Computed values

| compound | symmetry | case | method | result |
|---|---|---|---|---|
| Li7VAs4 | C2/c | +2.4% shear, axes [100] and [010] | DFT (PBEsol) | computed minimum direct band gap 1.009 eV |
| Cu3PdN | Pm-3m | - | SevenNet-0 (machine-learned potential) | GH 35.64 GPa; Young's modulus (Voigt–Reuss–Hill average) 98.57 GPa; C11 204.5 GPa; C12 108.0 GPa; C44 29.07 GPa |